Simulation summary

Mn3Al2B2 (Cmmm), (150) surface / r²SCAN / surface energy per unit area: 2.19 J/m²